SnRbCsI6 (space group No. 216)
functional: PET-OMAD-S (machine-learned potential)
remark: doubtful: the cell and its end members may not have kept one structure
energy relative to the composition-weighted average of Cs2SnI6 and Rb2SnI6 in their Fm-3m forms: 0.290 meV/atom